Computed values

We ran optB88-vdW//rev-vdW-DF2 on the reaction of adsorbed Ir(CH₂CHCH₂) with adsorbed O to give adsorbed Ir and adsorbed CH₂CH(CH₂)O on the (100) surface of iridium (remark: this method puts whole depositions too far uphill) and found that its ΔrE for separately adsorbed species is 0.21 eV.
When the reaction Rh(Cp)* + O* → Rh(cyclo[CCHCHCHCH])* + OH* on Rh(100) is calculated with RPBE//rev-vdW-DF2 (remark: this method puts whole depositions too far uphill; an adsorbate's ring lies on the surface, and has nearly left its metal), the ΔrE for separately adsorbed species is 0.46 eV.